CHI3 (space group P6_3, #173), at p = 8 GPa; r2SCAN+D3(BJ) (remark: doubtful); hole mass (harmonic mean over directions) 0.476 m_e
PbHfN2O8 (space group P-3, #147); r2SCAN (remark: doubtful); hole mass (harmonic mean over directions) 2.044 m_e
Sr2LaTaO6 (space group C2/m); r2SCAN; hole mass (harmonic mean over directions) 3.224 m_e
ScAsO3 (space group R3m); mTASK (remark: doubtful); hole mass (harmonic mean over directions) 2.917 m_e
K2AcBiSe4 (space group P2/m, #10); LAK; hole mass (harmonic mean over directions) 1.023 m_e
wurtzite cadmium sulphide (space group P6_3mc, #186), +0.5% [1-100] uniaxial strain; rSCAN; hole mass (harmonic mean over directions) 0.424 m_e; vs experiment: unstrained CdS (wurtzite, P63mc): hole mass = 0.8 m_e
cubic BaZrO3 (space group Pm-3m), -3% biaxial strain in the (110) plane, other dimensions held; vdW-DF-C09; hole mass (harmonic mean over directions) 1.162 m_e; energy relative to the unstrained cell 35.16 meV/atom; mean in-plane stress, positive in tension -13.79 GPa
C10H10F6IN2P (space group C2/m, #12), -1.5% (100) biaxial strain; rVV10 (remark: doubtful); hole mass (harmonic mean over directions) 1.661 m_e